Calculated properties

Compound & Space group & System & expt. & Method & Lattice thermal conductivity [W/m-K] & Lattice contribution to thermal conductivity in the isotopically pure limit [W/m-K] & Lattice thermal conductivity κ$_{L}$ for 100 nm grains [W/m-K] & Lattice component of thermal diffusivity [mm²/s] & Heat capacity at constant volume (C$_{v}$) [MJ/(m³ K)] & Anharmonic phonon line width in % of frequency (heat-capacity-weighted average) \\
\hline
vanadia (V$_{2}$O$_{5}$) & #9 & at 300 K & V2O5 (Pmmn): thermal conductivity 4.4 W/(m K) (298 K) & DFT-r2SCAN & 2.4 & 2.4 & 2.1 & 1.1 & 2.21 & 4.0 \\